formula & space group & functional & remark & bulk over shear modulus & longitudinal sound speed [km/s] & transverse sound speed [km/s] & mean sound speed [km/s] & Debye temperature [K] & minimum lattice thermal conductivity [W/(m K)] \\
\hline
AgMgPO₄ & P1̄ & DFT (r2SCAN) & - & 1.86 & 5.01 & 2.80 & 3.12 & 410 & 1.2 \\
Mn₇(HPO₄)₄(PO₄)₂ & P1̄ & r2SCAN+U & - & 2.37 & 6.55 & 3.40 & 3.81 & 509 & 1.5 \\
Ca₈Pt₂Cu & Cm & DFT (r2SCAN) & metallic, and in good metals electrons carry most of the heat & 3.61 & 3.25 & 1.46 & 1.65 & 157 & 0.35 \\
C₁₅H₁₀CsNO₄ & P2₁ & r2SCAN+rVV10 & - & 2.71 & 3.39 & 1.68 & 1.89 & 261 & 0.81 \\